{"formula": "S substituting for Ti at the (011) twin boundary in C54 TiSi2", "case": "0.88 solute atoms per nm², with a the shortest axis and c the longest", "xc": "RPBE", "remark": "not checked against measurements", "energy of segregation from the same kind of site in bulk TiSi2 to the most stable site (negative if bound) [eV]": -0.65}